Computed values

Task: estimate the ωB97X-D3(BJ) result for the insertion reaction CuI + SiF$_{2}$ → Cu(SiF$_{2}$I) in the gas phase (remark: a species has a lower, rearranged form).
Answer: Hirshfeld partial charge on Cu in the reaction product 0.31 e and Hirshfeld partial charge on Si in the reaction product 0.21 e

Q: What does r2SCAN on HSE06 geometries give for Sn on Ga's site next to a vacancy of Ga in β-Ga2O3 (C2/m) (charge 0, spin 1, on the Ga site with 4 O at a mean 1.84 Å and the Ga site with 4 O at a mean 1.84 Å, about C2h symmetry, nucleus: O with 2 Ga at 1.98 Å, with the most spin, mean of 2 alike) (remark: in a test radical the isotropic part was over 25% off the all-electron value)?
A: The Fermi contact hyperfine coupling a$_{iso}$ of ¹⁷O is -51.2 MHz and the ¹⁷O dipolar hyperfine coupling T (A∥ = a$_{iso}$ + 2T) is -66.0 MHz.

Q: What does ωB97M-V//r2SCAN+rVV10 give for the reaction Hf(py)* + 4 F* → Hf vacancy + HfF4(py)(g) (py = pyridine) at a top Hf atom (originally bonded to 6 F) on a-HfOF$_{2}$ (1.39 nm² surface cell) (remark: not checked against measurements; a state may be metastable; one site of one small amorphous model)?
A: The energy required for desorption of the etch product is 3.25 eV.

Q: What does r2SCAN ΔSCF on r2SCAN+rVV10 geometries give for a Zn atom (in C2H5Zn; bonded to C, and to 3 W of the surface) of the adsorbed product of the step ZnEt2 → ZnEt* + Et* on W(110) with one threefold-site O atom per two top-layer W atoms (2×1 periodicity) (surface concentration Γ = 0.88 nm⁻²) (remark: not checked against measurements; the product may have lower forms)?
A: The work-function-corrected Zn 2p3/2 core-level shift relative to Zn bonded to 2 C in gaseous ZnEt2 (adsorbate-free surface Φ added) is -1.96 eV, the initial-state part of the Zn 2p3/2 shift (relative to Zn bonded to 2 C in gaseous ZnEt2, after adding the adsorbate-free surface's work function) is 1.12 eV and the final-state (screening) part of the Zn 2p3/2 shift (relative to Zn bonded to 2 C in gaseous ZnEt2, after adding the adsorbate-free surface's work function) is -3.08 eV.

Q: What does HSE06 on r2SCAN+rVV10 geometries give for antipolar orthorhombic (Pbca) HfO2 with Mg on 6.25% of the cation sites and compensating vacancies on 3.12% of the O sites (clamped to the polar phase's (111) plane at +2% biaxial strain, in its own lowest orientation, one quasi-random Hf30Mg2O62 cell) (remark: not checked against measurements)?
A: The E$_{HOMO}$ − E$_{HOMO}$(polar Pca2_1 film), anion-aligned is -0.02 eV and the lowest unoccupied level relative to that of the polar Pca21 film, aligned at the anions is -0.01 eV.

Q: What does r2SCAN+rVV10 give for the etch step CF4(g) → CF (on 3 Ta) + 3 F (each on 3 Ta) (CF4 breaking its C-F bond) on bare tantalum (110) facet (1.23 nm² surface cell) (remark: not checked against measurements)?
A: The activation energy from the adsorbed state is 0.89 eV, the transition state energy with respect to the separated reactants is 0.72 eV, the activation energy of the reverse reaction is 8.39 eV and the overall barrier (largest rise from any state to a later one) is 0.89 eV.

Q: What does rev-vdW-DF2 give for RhCl3(ads) on CH3-precovered Rh(111) with a CH3 areal density of 7.0 × 10^14 cm⁻² (periodic surface cell of 1.01 square nanometres)?
A: The Bader charge on the adsorbate (net) is -0.74 e, the ΔWF on adsorption is 1.39 eV and the wavenumber of the stiffest harmonic adsorbate mode is 336 cm⁻¹.

Q: What does RPBE//rev-vdW-DF2 give for the C(CH$_{2}$O)CHCHCHCH ring adsorbed on Ir(100) (remark: the same calculation in rev-vdW-DF2 missed its lab check)?
A: The reaction energy to form it from the gases H$_{2}$O, CH$_{4}$ and H$_{2}$ is 6.78 eV.

Q: What does DD-r2SCAN give for a Re atom occupying a Ti lattice site in rutile titanium(IV) oxide (total spin moment of 3 μB in the 0 charge state and 4 μB in the -1 charge state) (remark: the spin is unsure; depends on the cell's size; from an extrapolated curve; such values missed their lab check)?
A: The Franck–Condon energy E$_{FC}$ in final charge state -1, from the ground-state geometry of initial charge state 0 is 0.72 eV and the Huang–Rhys factor in charge state -1, starting from the geometry of charge state 0 is 16.

Task: estimate the r2SCAN ΔSCF result for a Ca–N defect pair ($\mathrm{Ca_{La}}$–$\mathrm{N_{O}}$) in rhombohedral perovskite lanthanum aluminium oxide (charge +2, atom: Al with 5 O at 1.73 to 2.10 Å and 1 N at 1.84 Å, 1.8 Å from the defect) (remark: such values missed their lab check, which had only other elements).
Answer: Al 2p binding energy shift with respect to the pristine bulk 0.21 eV, Al 2p BE shift due to initial-state effects, relative to the perfect lattice 0.21 eV and ΔE$_{B}$(Al 2p) due to final-state effects (vs. the pristine host) 0.00 eV

Q: What does transition-state theory on PBEsol give for an isolated Ag adatom at the A-type step (square microfacet) of Ru(0001) (remark: the same calculation in r2SCAN+rVV10 missed its lab check on barriers; only a scale, as the barrier is under 3 kT)?
A: The terrace hopping rate per path at 100 °C is 9.4e+10 s⁻¹, the terrace hopping rate per path at 250 °C is 1.9e+11 s⁻¹ and the terrace hopping rate per path at 400 °C is 2.9e+11 s⁻¹.

Q: What does LAK ΔSCF on r2SCAN geometries give for an In atom (neighbours O at 2.10, 2.14, 2.17, 2.19, 2.35 and 2.43 Å; nearest metal Ga at 2.87 Å; 2.62 Å from the defect) at interstitial H (charge +1; as a hydroxyl; nearest metals Zn at 2.3 Å, In at 2.6 Å, In at 2.6 Å, In at 2.6 Å and In at 3.0 Å) in amorphous oxide with a metal composition of In:Ga:Zn = 3:1:1 (remark: not checked against measurements; a learned potential made the glass; the structure isn't a minimum in HSE06; includes a lasting rearrangement of the glass; without the cell's charged background, about 0.2 eV higher per unit of positive charge)?
A: The In 3d core-level binding energy shift relative to the In average in the defect-free film is 0.72 eV.

Q: What does r2SCAN+rVV10 with HSE06 band edges give for interstitial Mg in ordered GeSe$_{0.75}$S$_{0.25}$ (P$\bar{1}$) (alloy with an ordered atomic arrangement) (remark: a lower state may be missing; the guest may have taken a host atom's site)?
A: The ZPL energy for electron capture by the +1 charge state is 0.77 eV, the structural relaxation energy after a defect of charge +1 captures an electron is 0.31 eV, the average phonon energy ⟨ħω⟩ for electron trapping at a defect of charge +1 is 16 meV, the S (Huang–Rhys, lower bound) for e⁻ capture at q = +1 is 19.0, the configuration-coordinate crossing-point barrier for electron capture by the +1 charge state is 0.17 eV and the spectral width of the emission at T = 300 K (e⁻ capture, initial q = +1) is 0.30 eV.

Q: What does BEEF-vdW on rev-vdW-DF2 geometries give for an ordered monolayer of the amine C18H39N (R-NH2 → RNH2*, R = octadecyl) on clean rutile GeO$_{2}$ (110) surface (packing density 3.74 molecules/nm², 2 per supercell) (remark: this kind of calculation missed its lab check; sensitive to the slab's thickness; such changes were mostly too negative)?
A: The ΔΦ (vacuum level shift, no band bending) is -3.23 eV.

Task: estimate the HSE06 hybrid DFT result for La on Mo's site in free-standing monolayer 2H-MoSe2 (remark: a lower bound, as the guest's own compounds aren't counted; not checked against measurements).
Answer: formation energy when neutral (Mo-rich, with La from double-hcp La) 1.55 eV and formation energy when neutral (Se-rich, with La from double-hcp La) -0.76 eV

Q: What does DFT-LDA give for an antiparallel bilayer of GaSe-type AlSe on ZrS2 sliding from AbC AccA to AbC BaaB stacking (sites lettered from the bottom, anions in capitals, strained to a common lattice) (remark: not checked against measurements; the LDA lacks long-range dispersion)?
A: The interlayer binding energy (in AbC AccA stacking) is 10.85 meV/Å².

Task: estimate the PBEsol on r2SCAN geometries result for Bi on W's site in amorphous W2C (mean over sites) (remark: not checked against measurements; a learned potential made the glass).
Answer: E$_{f}$ of the substitutional defect relative to bulk Bi and bulk W 3.34 eV

Q: What does r2SCAN on HSE06 geometries give for a Sc–vacancy defect pair ($\mathrm{Sc_{Mg}}$–$\mathrm{V_{Mg}}$) in rock-salt magnesium monoxide (charge 0, spin 1/2, about Cs symmetry, nucleus: O with 5 Mg at 2.00 to 2.06 Å, 3.06 Å from the atom with the most spin) (remark: HSE06, which gave the structure, may spread the hole too far; in a test radical the isotropic part was over 25% off the all-electron value)?
A: The Fermi contact hyperfine coupling a$_{iso}$ of ¹⁷O is -6.32 MHz and the ¹⁷O dipolar hyperfine coupling T (A∥ = a$_{iso}$ + 2T) is -9.42 MHz.

Q: What does HSE06 on r2SCAN geometries give for BP (F-43m) with 3.12% of the P atoms replaced by Se (1.3×10²¹ cm⁻³) (periodic neutral impurities, r2SCAN lattice of the undoped host, spin-orbit coupling neglected) (remark: this method missed its lab check)?
A: The Drude effective mass of the dopant-free host with as many conduction electrons, modelled with rigid bands is 0.410 m_0 and the rigid-band unscreened plasma energy of the pristine host at equal electron density is 2.12 eV.

Q: What does r2SCAN ΔSCF on r2SCAN+rVV10 geometries give for a C atom (in C6H18N3Sn; bonded to 3 H and N; one of 6 alike) of the adsorbed product of the step Sn(NMe2)4 → Sn(NMe2)3* + NMe2* on bare TiN(100) (coverage 0.86 per nm²) (remark: not checked against measurements; the product may have lower forms; the hole is probably overscreened in this small cell)?
A: The C 1s BE shift vs. C bonded to 3 H and N in Sn(NMe2)4(g) (WF of adsorbate-free surface added) is -1.90 eV and the final-state (screening) part of the C 1s shift (relative to C bonded to 3 H and N in gaseous Sn(NMe2)4, after adding the adsorbate-free surface's work function) is -2.05 eV.

Task: estimate the LAK on r2SCAN geometries result for the 24 In atoms in amorphous indium zinc oxide with an atomic In:Zn ratio of 1:2 (pristine structure from quench run 7) (remark: such values missed their lab check, which had only other elements; a learned potential made the glass).
Answer: mean absolute ¹¹⁵In quadrupolar coupling constant C_Q over all sites 190 MHz, site-averaged magnitude of the ¹¹⁵In NMR quadrupolar coupling C_Q (8 sites with 5 O in the first coordination shell) 188 MHz and site-averaged magnitude of the ¹¹⁵In NMR quadrupolar coupling C_Q (16 sites with 6 O in the first coordination shell) 190 MHz

Task: estimate the r2SCAN meta-GGA result for the recoil ejection of Mo from the surface of F-substituted monolayer MoS$_{2}$ (1.4 F per nm² on S sites) (kick along the outward normal to Mo, 5 Mo-S and 1 Mo-F bonds to the surface, 1.58 Å below the highest atom, 1.40 nm² cell at 0 K) (remark: not checked against measurements).
Answer: unrelaxed binding energy of Mo (cost of removal as a neutral atom, all atoms fixed) 11.69 eV

Task: estimate the binary-encounter-Bethe (BEB) theory on G0W0 levels//ωB97X-D3(BJ) result for gaseous TiCp (name: (cyclopentadienyl)titanium) (remark: not checked against measurements; a ground state's spin is unsure).
Answer: 50 eV total electron ionisation (EI) cross-section 16.4 Å², 70 eV total electron ionisation (EI) cross-section 16.9 Å², 100 eV total electron ionisation (EI) cross-section 16.1 Å², 200 eV total electron ionisation (EI) cross-section 12.6 Å², 500 eV total electron ionisation (EI) cross-section 7.38 Å² and 1000 eV total electron ionisation (EI) cross-section 4.47 Å²

Task: estimate the LAK on r2SCAN geometries result for a Zn atom (bonded to 4 O at 1.96 to 2.02 Å) in amorphous oxide with a metal composition of In:Ga:Zn = 1:3:6 (pristine structure from quench run 6) (remark: such values missed their lab check; a learned potential made the glass).
Answer: nuclear quadrupole coupling constant C_Q of ⁶⁷Zn 23.4 MHz

Q: What does HSE06 ΔSCF on r2SCAN+rVV10 geometries give for a surface Si atom (bonded to 3 C, and to N of the adsorbate; level with the adsorbate-free surface's top heavy atom; one of 3 alike) beside intact adsorbed Hf(NMe2)4 on clean hexagonal 4H-SiC(11$\bar{2}$0) (surface concentration Γ = 0.93 nm⁻²) (remark: its lab check passed, but had no case like this; partly dissociated, with a bond stretched by over 18%)?
A: The E$_{B}$(Si 2p3/2) (adsorbate-free surface E$_{vac}$ = 0, calibrated to one experimental line) is 105.74 eV and the Si 2p3/2 binding energy shift relative to the substrate peak is 0.18 eV.

Task: estimate the r2SCAN on HSE06 geometries result for an Au–Sb defect pair ($\mathrm{Au_{Si}}$–$\mathrm{Sb_{Si}}$) in diamond cubic elemental silicon (Fd$\bar{3}$m) (charge 0, spin 1, about C3v symmetry, nucleus: Si with 4 Si at 2.36 Å, 5.9 Å from the atom with the most spin, mean of 6 alike) (remark: the ground state is unsure; the isotropic part lacks core polarization).
Answer: ²⁹Si isotropic hyperfine coupling constant -13.6 MHz and b(²⁹Si) (A∥ = a + 2b) -2.28 MHz

Task: estimate the r2SCAN meta-GGA result for a Ga atom (bonded to 4 O; 3.61 Å from the defect) at interstitial H (charge -1; as a hydroxyl; nearest metals In at 2.6 Å, In at 2.6 Å, Zn at 2.8 Å, In at 2.9 Å and Zn at 3.1 Å) in amorphous In-Ga-Zn oxide (In:Ga:Zn = 2:1:2) (remark: not checked against measurements; a learned potential made the glass; it may ionize in a larger cell; metals trap two of the electrons, and in HSE06 such forms are almost never as stable as charge +1; without the cell's charged background, about 0.2 eV higher per unit of positive charge; with the core hole its sign may differ).
Answer: ΔE$_{B}$(Ga 1s, initial state) with respect to the pristine-film Ga average -0.23 eV and initial-state Ga 1s core-level binding energy shift relative to the same atom in the defect-free structure -0.31 eV

Task: estimate the binary-encounter-Bethe (BEB) theory on Hartree-Fock orbitals with an ωB97M-V threshold result for gaseous NiS (name: nickel monosulfide) (remark: not checked against measurements).
Answer: 10 eV total electron ionisation (EI) cross-section 0.301 Å², 12 eV total electron ionisation (EI) cross-section 1.04 Å² and 15 eV total electron ionisation (EI) cross-section 2.15 Å²

Task: estimate the optB88-vdW on rev-vdW-DF2 geometries result for an ordered monolayer of the alcohol C4H10O (R-OH → RO* + ½ H2, R = butyl) on pristine (111) facet of Al (packing density 4.84 molecules/nm², 1 per supercell) (remark: this kind of calculation missed its lab check; such changes were mostly too negative; noisy by about 0.05 eV; a thicker slab binds a little more weakly).
Answer: overlayer-induced change in work function ΔW -1.62 eV

Q: What does r2SCAN meta-GGA give for BP (F-43m) with Te on 3.12% of the P sites (1.3×10²¹ cm⁻³) (periodic array of neutral dopants, at the undoped r2SCAN lattice, no spin-orbit coupling) (remark: the same calculation in HSE06 missed its lab check)?
A: The Drude effective mass of the dopant-free host with as many conduction electrons, modelled with rigid bands is 0.414 m_0 and the rigid-band unscreened plasma energy of the pristine host at equal electron density is 2.11 eV.

Q: What does PBEsol on rescaled r2SCAN geometries give for an additional S atom in a-Ti$_{35}$Si$_{22}$N$_{43}$ (averaged over cells, most stable site half occupied in equilibrium with ideal triplet S$_{2}$ gas) (remark: not checked against measurements; a site's energy may be too low, if the glass itself settled; a most stable site has a host atom moved to another place, and a lower one may have been missed; the glass itself settled at a site, which makes this unsure; a learned potential made the glass)?
A: The gas pressure at 25 °C as log₁₀(p/bar) is -71.2, the gas pressure at 100 °C as log₁₀(p/bar) is -54.9 and the gas pressure at 400 °C as log₁₀(p/bar) is -26.2.

Q: What does RPBE//rev-vdW-DF2 give for the reaction Co(tmeda)Cl* → CoCl* + tmeda* on Co(0001) (tmeda: tetramethylethylenediamine) (remark: a pose with a barely broken bond is lower; no saddle, and the path may rise further)?
A: The activation energy along the proposed path, from the adsorbed reactant is 1.08 eV.